DFT results

Calculations on CuO$_{6}$SbTi$_{2}$ (P$\bar{3}$) with r2SCAN+rVV10 yield an average volume per atom of 12.7 Å^3/atom.

Calculations on B$_{4}$MnMo$_{2}$ (Immm) with DFT-r2SCAN yield a formation energy per atom of -0.38 eV/atom.

Calculations on the (0001) surface of Ti6Mo2Ge (R-3) with DFT-r2SCAN yield a surface formation energy of 1.89 J/m2.

With DFT-r2SCAN, we obtain for Er2Al3N5 (R-3m) (remark: 4f moments left out) a magnetic moment of 0.00 μB per atom.

Calculations on Ba$_{3}$InSb$_{4}$Y (P2$_{1}$/m) with DFT-r2SCAN (remark: without spin-orbit coupling) yield a calculated E$_{g}$ of 0.14 eV.

Calculations on the (211) surface of BaSrAg2Bi2 (Pnnm) with r2SCAN+rVV10 yield a vacuum work function of 3.51 eV.

Calculations on NiO2 (Pnnm) with r2SCAN+U yield a largest site-resolved magnetic moment of 1.66 Bohr magnetons, a J$_{s}$ of 0.00 T and an E(lowest non-FM order) − E(FM) of -21.9 meV per magnetic atom.

With DFT-r2SCAN, we obtain for AgF$_{6}$NaSi (C2/m) a formation energy per atom of -2.91 eV/atom.